Computed values

Q: What does LDA give for a neutral In vacancy (next to 4 As) in In5GaP4As2 (P-4m2) (24-atom cell, from the pure elements)?
A: The ΔEf is 3.27 eV.

Task: estimate the LDA result for the V_Ag[0] defect (14-fold site) in Ag4LaMg2Ca (R-3m) (32-atom cell, from the pure elements) (remark: doubtful: it includes the strain energy of another functional's geometry).
Answer: ΔEf 0.70 eV

Task: estimate the r²SCAN result for the V_Nb[0] defect in Nb2CSb (R-3m) (28-atom cell, from the pure elements).
Answer: ΔEf 1.97 eV

Q: What does vdW-DF3-opt2 give for the Si_Sn[0] defect in SnGe5Si2 (Pm) (32-atom cell, from the pure elements) (remark: doubtful: it includes the strain energy of another functional's geometry)?
A: The ΔEf is -0.39 eV.

Task: estimate the LDA result for the Se_Te[0] defect (site 2 of 3) in Cd6S2SeTe3 (P3m1) (36-atom cell, from the pure elements).
Answer: ΔEf -0.43 eV

Task: estimate the HSE06 result for the Ge_Zn[0] defect (site 1 of 2) in Zn3GeSb4 (I-42m) (32-atom cell, from the pure elements) (remark: doubtful: it includes the strain energy of another functional's geometry).
Answer: ΔEf -0.56 eV

Task: estimate the r2SCAN+SOC result for the V_Ru[0] defect in Ir3RuCa2Si4 (P-4m2) (40-atom cell, from the pure elements) (remark: doubtful: it includes the strain energy of another functional's geometry).
Answer: ΔEf 1.79 eV

Q: What does HSE06 give for the V_Se[0] defect (site 4 of 4) in Cr5KSe8 (C2/m) (28-atom cell, from the pure elements) (remark: doubtful: it includes the strain energy of another functional's geometry)?
A: The ΔEf is 2.01 eV.

Task: estimate the SCAN result for the V_S[0] defect (next to 3 Mg and 1 Zn) in ZnCd2MgS4 (R3m) (32-atom cell, from the pure elements) (remark: doubtful: it includes the strain energy of another functional's geometry).
Answer: ΔEf 4.51 eV

Q: What does HSE06 give for the V_Ag[0] defect in In2AgSr (Cmcm) (32-atom cell, from the pure elements) (remark: doubtful: it includes the strain energy of another functional's geometry)?
A: The ΔEf is 1.00 eV.

Task: estimate the WC result for the V_O[0] defect in cadmium gallate (CdGa2O4) (P-42m) (28-atom cell, from the pure elements) (remark: doubtful: it includes the strain energy of another functional's geometry).
Answer: ΔEf 3.71 eV

Task: estimate the LDA result for the Vac_Ti[0] defect (site 2 of 2) in CrVTi4N6 (C2/m) (24-atom cell, from the pure elements) (remark: doubtful: it includes the strain energy of another functional's geometry).
Answer: ΔEf 4.34 eV

Task: estimate the MS0 result for a neutral Co-on-Ag antisite (site 2 of 2) in Co3Ag2Cu3 (Cm) (24-atom cell, from the pure elements) (remark: doubtful: it includes the strain energy of another functional's geometry).
Answer: ΔEf -0.68 eV

Q: What does HSE06 give for the V_Al[0] defect (next to 8 Al and 4 Ti) in Al4MoTi (I-4m2) (48-atom cell, from the pure elements) (remark: doubtful: it includes the strain energy of another functional's geometry)?
A: The ΔEf is 1.87 eV.

Task: estimate the PBEsol result for a neutral Au interstitial in PdAu3Al (C2/m) (30-atom cell, from the pure elements).
Answer: ΔEf 2.64 eV

Q: What does HSE06 give for a neutral Si vacancy (site 4 of 4) in Sn2Si4C3Ge3 (P1) (24-atom cell, from the pure elements) (remark: doubtful: it includes the strain energy of another functional's geometry)?
A: The ΔEf is -0.08 eV.

Task: estimate the r²SCAN result for the N_i[0] defect in Rh2LaSrN2 (P-4m2) (24-atom cell, from the pure elements).
Answer: ΔEf 1.16 eV

Q: What does PET-OMat-S (machine-learned potential) give for the V_Al[0] defect in Al2InSc3N6 (C2/m) (36-atom cell, from the pure elements)?
A: The ΔEf is 7.14 eV.

Task: estimate the PBEsol result for a neutral O vacancy in InCu3O2 (Pccm) (24-atom cell, from the pure elements) (remark: doubtful: two programs disagree under PBEsol).
Answer: ΔEf 2.21 eV

Task: estimate the PBEsol result for the As_Sb[0] defect (next to 4 Al) in Al3InAsSb3 (Pm) (32-atom cell, from the pure elements).
Answer: ΔEf -0.34 eV

Task: estimate the SevenNet-0 (machine-learned potential) result for the V_In[0] defect (site 1 of 2) in Ga2In2S3Te (P3m1) (32-atom cell, from the pure elements) (remark: doubtful: it includes the strain energy of another functional's geometry).
Answer: ΔEf 2.77 eV

Q: What does PBEsol give for the Ga_Zn[0] defect (4-fold site) in Ga4Zn3PdBa2 (P-4m2) (30-atom cell, from the pure elements)?
A: The ΔEf is -0.37 eV.

Task: estimate the PBEsol result for a neutral Ge-on-Si antisite (site 1 of 4) in Sn3Si4Ge7 (Imm2) (28-atom cell, from the pure elements).
Answer: ΔEf -0.07 eV

Task: estimate the r²SCAN result for a neutral Zn vacancy in CsKZn2As2 (P-3m1) (24-atom cell, from the pure elements) (remark: doubtful).
Answer: ΔEf 2.00 eV